Calculated properties

r2SCAN+rVV10 run on H2Se adsorbed on bare NiAl(110), coverage 1.08 per nm², intact (remark: at best metastable, as a reacted form is lower in r2SCAN+rVV10) finished: net QTAIM charge of the adsorbate = 0.10 e, adsorbate-induced work function change = -0.70 eV
r2SCAN+rVV10 run on Hf(NEtMe)4 adsorbed on bare Cu2O(111), molecularly adsorbed at 0.81 per nm² finished: net QTAIM charge of the adsorbate = 0.19 e, VL shift upon adsorption = -1.13 eV
r2SCAN+rVV10 run on EtI adsorbed on Mo(110), with half a layer of O in threefold hollows (2×1), molecularly adsorbed at 0.89 per nm² finished: net QTAIM charge of the adsorbate = 0.16 e, adsorbate-induced work function change = -1.05 eV
rev-vdW-DF2 run on adsorbed Ta(CH₃)Cl₄ on Al-terminated Al₃Ta(110) finished: net atoms-in-molecules (AIM) charge of the adsorbate = -1.78 e, work function change upon adsorption at one adsorbate per 1.4 nm² = 0.55 eV, highest unscaled harmonic adsorbate frequency ω_max = 3021 cm^-1
r2SCAN+rVV10 run on WF₆ adsorption complex on OH-covered amorphous HfO₂, with 6.7 OH groups/nm², molecularly adsorbed at 0.84 per nm² (remark: partly dissociated, with a bond stretched by over 18%; one small patch, and a learned potential made the glass; a bond of the surface opens) finished: net QTAIM charge of the adsorbate = -0.69 e, VL shift upon adsorption = 0.80 eV
r2SCAN+rVV10 run on amorphous SiO₂ with 4.1 F per nm², with adsorbed PH₃, molecularly adsorbed at 0.69 per nm² (remark: one small patch, and a learned potential made the glass; the surface is metastable, as it has a lower form) finished: net QTAIM charge of the adsorbate = 0.03 e, VL shift upon adsorption = -0.06 eV
rev-vdW-DF2 run on Ru(PhEt)(chd) adsorbed on Ru(0001) precovered with 1.3 PhEt per nm², 1.59 nm² cell, PhEt: ethylbenzene, chd: 1,3-cyclohexadiene finished: net atoms-in-molecules (AIM) charge of the adsorbate = -0.28 e, change in work function due to adsorption = -0.40 eV, highest unscaled harmonic adsorbate frequency ω_max = 3074 cm^-1
rev-vdW-DF2 run on CH₃CHCHCH₂/Ir(111) finished: net atoms-in-molecules (AIM) charge of the adsorbate = -0.02 e, work function change upon adsorption at one adsorbate per 1.03 nm² = -0.91 eV, highest unscaled harmonic adsorbate frequency ω_max = 3044 cm^-1
r2SCAN+rVV10 run on acetic acid adsorbed on bare anatase TiO2(101), molecularly adsorbed at 0.86 per nm² finished: net QTAIM charge of the adsorbate = 0.04 e, VL shift upon adsorption = -0.63 eV
rev-vdW-DF2 run on Al(N(CH3)2)Cp adsorbed on Al-terminated Al3Ti(110) finished: net atoms-in-molecules (AIM) charge of the adsorbate = -0.70 e, work function change upon adsorption at one adsorbate per 1.4 nm² = -0.68 eV, highest unscaled harmonic adsorbate frequency ω_max = 3137 cm^-1
r2SCAN+rVV10 run on WCl5 adsorbed on TiN(111), with a full layer of O in the places of the next N, and H on one O in three, coverage 1.08 per nm², intact (remark: an idealized termination) finished: net QTAIM charge of the adsorbate = -0.51 e, adsorbate-induced work function change = 1.80 eV, adsorbate magnetic moment, Hirshfeld spin analysis, magnitude = 1.66 μ_B
rev-vdW-DF2 run on WCl₅ adsorbate on a tetragonal WSi₂(112) slab with Si termination and a pre-existing Si adlayer of 14.5 atoms/nm², simulation cell of 1.24 nm² in the surface plane (remark: the search may have missed a lower arrangement of the layer) finished: net atoms-in-molecules (AIM) charge of the adsorbate = -1.50 e, change in work function due to adsorption = 0.64 eV, highest unscaled harmonic adsorbate frequency ω_max = 341 cm^-1
r2SCAN+rVV10 run on benzotriazole adsorbed on Si(100)-(2×1), with one Cl on each dimer atom, molecularly adsorbed at 0.85 per nm² finished: net QTAIM charge of the adsorbate = 0.02 e, VL shift upon adsorption = 0.06 eV
r2SCAN+rVV10 run on HfCp2Cl2 adsorbed on W(110), with half a layer of O in threefold hollows (2×1), molecularly adsorbed at 0.88 per nm² finished: net QTAIM charge of the adsorbate = 0.14 e, adsorbate-induced work function change = -1.71 eV
r2SCAN+rVV10 run on CoCp2 adsorbed on a free monolayer of MoS2, molecularly adsorbed at 0.72 per nm² (remark: the gap nearly closes, so it's sensitive to the cell and method) finished: net QTAIM charge of the adsorbate = 0.38 e, VL shift upon adsorption = -1.48 eV, adsorbate magnetic moment, Hirshfeld spin analysis, magnitude = 0.56 μ_B
rev-vdW-DF2 run on Al(CH₃)₂ adsorbed on IrAl(110) exposing both Al and Ir atoms finished: net atoms-in-molecules (AIM) charge of the adsorbate = 1.03 e, work function change upon adsorption at one adsorbate per 1.02 nm² = -0.58 eV, highest unscaled harmonic adsorbate frequency ω_max = 3024 cm^-1
rev-vdW-DF2 run on SiHCl₂(ads) on hex. MoSi₂(101̄1) (Si-term.) (remark: some starts fell apart, so it may be short-lived) finished: net atoms-in-molecules (AIM) charge of the adsorbate = -0.33 e, work function change upon adsorption at one adsorbate per 1.07 nm² = 0.49 eV, highest unscaled harmonic adsorbate frequency ω_max = 1973 cm^-1
rev-vdW-DF2 run on CCHCHCCO/Rh(211) finished: net atoms-in-molecules (AIM) charge of the adsorbate = -0.74 e, work function change upon adsorption at one adsorbate per 1.07 nm² = 0.04 eV, highest unscaled harmonic adsorbate frequency ω_max = 3038 cm^-1
rev-vdW-DF2 run on Ta(CH3)2Cl2 adsorbed on Si-terminated TaSi2(10-12) (remark: the surface itself rearranges; some starts fell apart, so it may be short-lived) finished: net atoms-in-molecules (AIM) charge of the adsorbate = -0.68 e, work function change upon adsorption at one adsorbate per 1.53 nm² = 0.01 eV, highest unscaled harmonic adsorbate frequency ω_max = 3018 cm^-1
r2SCAN+rVV10 run on butanal adsorbed on bare α-MoO3(010), coverage 0.77 per nm², intact finished: net QTAIM charge of the adsorbate = 0.04 e, VL shift upon adsorption = -0.84 eV
r2SCAN+rVV10 run on SiH₃Cl/c-TaN(100), clean surface, distorted, molecularly adsorbed at 0.65 per nm² (remark: partly dissociated, with a bond stretched by over 18%; distant slab atoms move, so it may depend on the cell's size; the thin slab distorts; the surface is metastable, as it has a lower form; at best metastable, as a reacted form is lower in r2SCAN+rVV10) finished: net QTAIM charge of the adsorbate = -0.66 e, adsorbate-induced work function change = 0.78 eV
r2SCAN+rVV10 run on atomic H adsorbed on a free monolayer of WSe2, coverage 0.66 per nm² finished: net QTAIM charge of the adsorbate = -0.35 e, VL shift upon adsorption = 0.00 eV, adsorbate magnetic moment, Hirshfeld spin analysis, magnitude = 0.02 μ_B
r2SCAN+rVV10 run on CoCp2 adsorbed on bare NiSi(010), in the setting Pnma, whose b is the shortest axis, molecularly adsorbed at 0.89 per nm² (remark: partly dissociated, with a bond stretched by over 18%; the thin slab distorts; the surface is metastable, as it has a lower form) finished: net QTAIM charge of the adsorbate = -1.19 e, adsorbate-induced work function change = -0.59 eV, adsorbate magnetic moment, Hirshfeld spin analysis, magnitude = 0.95 μ_B
r2SCAN+rVV10 run on adsorbed TiI₄ on the clean (001) surface of C54-TiSi₂, molecularly adsorbed at 0.64 per nm² (remark: partly dissociated, with a bond stretched by over 18%; the thin slab distorts; the surface is metastable, as it has a lower form) finished: net QTAIM charge of the adsorbate = -0.94 e, adsorbate-induced work function change = 0.44 eV
r2SCAN+rVV10 run on BuOH adsorbed on bare Co(0001), molecularly adsorbed at 1.19 per nm² finished: net QTAIM charge of the adsorbate = -0.03 e, adsorbate-induced work function change = -1.25 eV, adsorbate magnetic moment, Hirshfeld spin analysis, magnitude = 0.05 μ_B
r2SCAN+rVV10 run on SiH2I2 adsorbed on bare CoSi2(111), ending in a Si-Co-Si trilayer, coverage 0.91 per nm², intact (remark: at best metastable, as a reacted form is lower in r2SCAN+rVV10) finished: net QTAIM charge of the adsorbate = 0.14 e, adsorbate-induced work function change = -0.89 eV
rev-vdW-DF2 run on Al(C₂H₅)F adsorbed on the Al-terminated (110) surface of γ-TiAl finished: net atoms-in-molecules (AIM) charge of the adsorbate = -0.58 e, work function change upon adsorption at one adsorbate per 1.37 nm² = 0.00 eV, highest unscaled harmonic adsorbate frequency ω_max = 2970 cm^-1
r2SCAN+rVV10 run on adsorbed Mo(CO)₆ on a bare β-Mo₂N (001) surface, molecularly adsorbed at 0.69 per nm² (remark: the surface is metastable, as it has a lower form; at best metastable, as a reacted form is lower in r2SCAN+rVV10) finished: net QTAIM charge of the adsorbate = -2.70 e, adsorbate-induced work function change = 0.89 eV
r2SCAN+rVV10 run on dicobalt hexacarbonyl tert-butylacetylene adsorbed on bare α-Al2O3(0001), molecularly adsorbed at 0.73 per nm² (remark: a bond of the surface opens) finished: net QTAIM charge of the adsorbate = -0.36 e, VL shift upon adsorption = -0.65 eV
r2SCAN+rVV10 run on H₂O₂/β-Si₃N₄(0001) with 6.0 NH₂ and 6.0 NH per nm², molecularly adsorbed at 0.67 per nm² finished: net QTAIM charge of the adsorbate = -0.13 e, VL shift upon adsorption = 0.63 eV
rev-vdW-DF2 run on Sc(N(CH₃)₂)* on Al/Sc-terminated Al₃Sc(111) finished: net atoms-in-molecules (AIM) charge of the adsorbate = 0.53 e, work function change upon adsorption at one adsorbate per 1.16 nm² = -1.10 eV, highest unscaled harmonic adsorbate frequency ω_max = 3003 cm^-1
r2SCAN+rVV10 run on ZnEt2 adsorbed on a free monolayer of WS2, molecularly adsorbed at 0.72 per nm² finished: net QTAIM charge of the adsorbate = 0.00 e, VL shift upon adsorption = -0.04 eV